DFT (r2SCAN) predicts that Al3 Ga2 Hf3 Ni1 in P-62m has an ε2^inter(3 eV) of 16 and an ε2^inter(5 eV) of 11.
DFT (r2SCAN) predicts that Na5CuAs2 in P63/mmc has a principal EFG component Vzz at the Cu site of -9.58 ×10²¹ V/m², an asymmetry parameter of the electric field gradient at Cu of 0.00, a magnitude of e²qQ/h at the Cu site of 51.0 MHz, a highest nuclear quadrupole resonance frequency of copper of 25.5 MHz, a principal EFG component Vzz at the As site of -0.145 ×10²¹ V/m² and an asymmetry parameter of the electric field gradient at As of 0.00.